DFT results

intermetallic ScMgRh₂ (Fm3̄m) by DFT (r2SCAN) -> net magnetic moment 0.00 μB per atom